Computed values

Task: estimate the r2SCAN + Landauer transport result for interstitial carbon in the asymmetric (-5 -3 4)/(-3 2 1) boundary with 31° misorientation in θ-phase CuAl2 (ML-potential energy ranking 50 of 95 (1 = lowest energy), solute loading 0.91 atoms per nm²) (remark: this method missed its lab check on pure metals' clean boundaries).
Answer: specific resistance added to the clean boundary's 0.124 fΩ m², specific resistance 1.12 fΩ m², mean electron reflection probability (incident from the (-5 -3 4) grain) 52.3 %, mean electron reflection probability (incident from the (-3 2 1) grain) 50.8 % and Landauer conductance per area 0.4590 ×10¹⁵ S/m²

Q: What does B2GP-PLYP-D3(BJ)//ωB97X-D3(BJ) give for the reaction P(O)H(g) + e⁻ → PH(g) + O⁻(g) (remark: not checked against measurements)?
A: The thermochemical threshold energy at 0 K is 4.36 eV.

Q: What does optB88-vdW//rev-vdW-DF2 give for Hf3Si2 (space group P4/mbm)?
A: The harmonic enthalpy of formation at 298 K is -0.726 eV/atom.

Q: What does DFT (LDA) give for Ge-doped tetragonal Hf0.5Zr0.5O2 (P42/nmc) with 6.25% of the cation sites substituted (film constrained in plane to the (111) net of the polar phase, biaxially strained by +2%, own lowest-energy orientation, alloy modeled by one Hf15Zr15Ge2O64 SQS) (remark: not checked against measurements; the tetragonal cell is distorted, and is tetragonal only on average)?
A: The theoretical band gap (counting any defect levels) is 4.17 eV.